Simulation summary

compound	system	theory	remark	adiabatic ionisation energy [eV]
gaseous Co(acac)3	name: tris(acetylacetonato)cobalt	B2GP-PLYP-D3(BJ)//ωB97X-D3(BJ)	not checked against measurements; spin-contaminated	7.62